Computed values

r2SCAN+rVV10 predicts that Ni<sub>3</sub>RhTe<sub>8</sub> (C2/m) has a perceptual lightness L* of 83, a color coordinate a* of -1, a b* of 5 and a CIELAB chroma C* of 5.